DFT results

Hf substituting for Ti in MgScTiS4 in Imma (1 in 4) was studied in HSE, where its density of states N(E) averaged over approximately EF ± 0.4 eV equals 0.153 states/eV per atom, its spin polarization near the Fermi level equals 40.10 %, its total spin magnetic moment of the cell equals 3.848 μ_B and its maximum local spin moment equals 1.116 μ_B.